First-principles data

Formula & Symmetry & Theory & Remark & Mixing energy relative to Mn$_3$CdGe$_2$ and Re$_3$CdGe$_2$ in the P6/mmm structure [meV per atom] \\
\hline
Cd2 Ge4 Mn1 Re5 & Cmmm, no. 65 & HISS & not the ground state; doubtful: the cell and its end members may not have kept one structure & -54.58 \\